Computed values

r2SCAN+rVV10 gives VAu7 (111) (No. 225) a surface energy of 1.27 J/m².
r2SCAN+rVV10 gives La5C2I9 (No. 2) a formation energy of -1.54 eV per atom.